Calculated properties

crystal, system, method, remark, result
Si(111) terminated with one F per outermost Si atom, "etch step F2(g) → F (on a further Si) + F (on its neighbour Si and a further Si), with the surface's Si-Si parted (the first reaction of F2 near the Si-Si back bond of (*Si)2SiF2; once the site has reacted with 1 F2), 1.15 nm² supercell", transition-state theory on HSE06-D3(BJ)//r2SCAN+rVV10, r2SCAN+rVV10 missed its lab check on barriers; a lower path may exist; an adsorbed atom starts beneath the surface; another bond may react more easily, "log10 of the rate in s⁻¹ at which a free site reacts over the barrier with the gas at 1 Torr, 25 °C -2.5; log10 of the rate in s⁻¹ at which a free site reacts over the barrier with the gas at 1 Torr, 250 °C 0.1; log10 of the rate in s⁻¹ at which a free site reacts over the barrier with the gas at 1 Torr, 600 °C 1.6"
"SiO₂(101) (α-cristobalite, 4.9 NH₂/nm²)", "reaction N-H* + HfCl4 → N-HfCl3* + HCl (first ligand exchange), 1.63 nm² supercell", transition-state theory on r2SCAN+rVV10, "this method missed its lab check on barriers; the products lie above the transition state; the surface is metastable, as it has a lower form", "decadic logarithm of the rate per available site in 1/s, from the gas phase over the barrier, at 1 Torr and 400 °C 4.1; log10 of the rate coefficient in s⁻¹ for crossing the barrier out of the adsorbed state at 100 °C -1.7; log10 of the rate coefficient in s⁻¹ for crossing the barrier out of the adsorbed state at 200 °C 1.2; log10 of the rate coefficient in s⁻¹ for crossing the barrier out of the adsorbed state at 300 °C 3.2; log10 of the rate coefficient in s⁻¹ for crossing the barrier out of the adsorbed state at 400 °C 4.5"
clean germanium (100) surface with buckled dimers in a p(2×2) arrangement, "etch step CH2F2(g) → CH2F (on 1 Ge) + F (on 1 Ge) (CH2F2 breaking its C-F bond), cell area 1.28 nm²", transition-state theory on HSE06-D3(BJ)//r2SCAN+rVV10, not checked against measurements, log base 10 of the number of barrier crossings per second per open site from the gas at 25 °C and 1 Torr -9.2; log base 10 of the number of barrier crossings per second per open site from the gas at 250 °C and 1 Torr -4.4; log base 10 of the number of barrier crossings per second per open site from the gas at 600 °C and 1 Torr -1.5; common logarithm of the rate coefficient in s⁻¹ for crossing the barrier from the adsorbed state at 25 °C -2.8; common logarithm of the rate coefficient in s⁻¹ for crossing the barrier from the adsorbed state at 250 °C 3.6; common logarithm of the rate coefficient in s⁻¹ for crossing the barrier from the adsorbed state at 600 °C 7.1
"Cl/Si(001)-(2×1), Cl-covered everywhere but the reaction site", "reaction C2H2(g) → C2H2* (addition to dangling bonds; one C atom bonds to each site) at the two atoms of one dimer (bare Ge and bare Ge), 2.36 nm² supercell", transition-state theory on HSE06-D3(BJ)//r2SCAN+rVV10, r2SCAN+rVV10 missed its lab check on barriers, "decadic logarithm of the rate per available site in 1/s, from the gas phase over the barrier, at 1 Torr and 1000 °C 4.6; log10 of the rate coefficient in s⁻¹ for crossing the barrier out of the adsorbed state at 400 °C 10.4; log10 of the rate coefficient in s⁻¹ for crossing the barrier out of the adsorbed state at 600 °C 10.8; log10 of the rate coefficient in s⁻¹ for crossing the barrier out of the adsorbed state at 800 °C 11.1; log10 of the rate coefficient in s⁻¹ for crossing the barrier out of the adsorbed state at 1000 °C 11.3"